DFT results

* YPdGa6 (P4/mmm): DFT-HSE06 (remark: doubtful: it includes the strain energy of another functional's geometry) formation energy from the elements -0.51 eV per atom
* YGaAl2N4 (Pmm2), under uniaxial strain of +1.2% in the [010] direction: r2SCAN+D3(BJ)-ATM (remark: without LO-TO splitting) highest-frequency Γ mode without LO–TO splitting 729 cm⁻¹